DFT results

At the HSE06 on r2SCAN+rVV10 geometries level, sphalerite-structure ZnO:Cd (16.7 at.% of cations) (zero stress, one Zn40Cd8O48 special quasirandom structure (SQS)) (remark: not checked against measurements) shows an energy relative to the wurtzite phase of 23.1 meV per formula unit.
According to DD-PBE0, interstitial O in amorphous Ga2O3 (at a site where it rests at charge 0 as a peroxide ion, with O bonded to Ga at 1.89 Å, Ga at 2.02 Å, and O bonded to Ga at 1.88 Å, Ga at 2.05 Å) (remark: a learned potential made the glass; not checked against measurements, and a related check on crystals missed; one site in one model) has a transition level below conduction band (0/-2) of 2.27 eV and a transition level above valence band (0/-2) of 2.46 eV.
According to transition-state theory on HSE06-D3(BJ)//r2SCAN+rVV10, the reaction O-H* + MoOCl4 → O-MoOCl3* + HCl at a full inhibitor layer of ethanol (bound by EtOH + OH* → C2H5O* + H2O; 3.4 per nm²) on amorphous SiO2 with 4.1 OH per nm² (1.45 nm² cell, gas at 10 Pa) (remark: not checked against measurements; one patch of a glass that a learned potential made; the slab has a lower form; with estimated vibrations) has a log10 of the rate constant of the reaction from the adsorbed state in s⁻¹ (400 °C) of -2.7.
According to optB88-vdW//rev-vdW-DF2, the reaction SiH3F* → SiH2F* + H* on Mo/Si-terminated tetragonal MoSi2(110) (remark: not checked against measurements) has a reaction energy (each species adsorbed separately) of -0.07 eV.